Relaxed structures from a DFT study of the gas-phase insertion ScCl3 + SiF2 → Sc(SiClF2)Cl2

They can include metastable forms and fragments. Learned potentials proposed many of the starting structures.

A free molecule (3 Cl, 2 F, 1 Sc and 1 Si atoms, singlet), relaxed in ωB97X-D3(BJ):
7
pbc="F F F"
Sc -0.036 -0.368 -0.69
Cl -1.884 -0.312 -1.996
Cl 1.514 -1.616 -1.783
F -1.006 -0.36 1.211
Si -0.151 1.066 1.806
F -0.157 1.6 0.12
Cl 1.72 -0.011 1.332
